DFT results

HISS gives GaZn$_2$AuBa (I4mm, #107) a density of states within about 0.4 eV of the Fermi level of 0.384 states/eV per atom. DFT (PBEsol) gives AuCo$_2$Zr$_2$(100) (P4/mbm, #127) (6.9 Å thick film) a density of states within about 0.2 eV of the Fermi level of 0.926 states/eV per atom. DFT (PBEsol) gives Fe$_3$B$_2$(101) (P4/mbm, #127) (5.0 Å thick film) a magnetic moment of 1.0 μB/atom. r2SCAN meta-GGA gives Nb$_3$TaN$_4$ (Pmm2, #25) a density of states within about 0.4 eV of the Fermi level of 0.186 states/eV per atom. r2SCAN+rVV10 predicts that a neutral Co-on-Ti antisite (Co$_\text{Ti}$) in CuCo$_2$Ti (P4/mmm, #123) (supercell of 32 atoms) (remark: doubtful) has a density of states within about 0.4 eV of the Fermi level of 0.548 states/eV per atom, a spin polarisation near the Fermi level of -56.19 %, a net spin moment of the cell of 12.37 μB and a largest spin moment on one atom of 2.149 μB. DFT-LDA predicts that HfVZrCrN4 (Pmm2) has a density of states within about 0.4 eV of the Fermi level of 0.557 states/eV per atom, a spin polarisation near the Fermi level of 19.64 % and a largest spin moment on one atom of 2.206 μB. r2SCAN meta-GGA gives a Cs dopant on a K site (Cs$_\text{K}$) (12-fold site) in Tl$_{13}$Na$_3$K$_8$ (R$\bar{3}$m, #166) (1-in-8 replacement) a lattice constant a of 11.23 Å, a lattice constant c of 23.59 Å, a mean distance from the doped site to its 12 nearest neighbours of 3.796 Å and a change in volume per atom of 2.767 %. HSE06 hybrid DFT predicts that Al$_3$LaO$_6$ (C2/c, #15) has a calculated widest gap near the Fermi level of 5.740 eV and a calculated gap between filled and empty levels of 5.740 eV.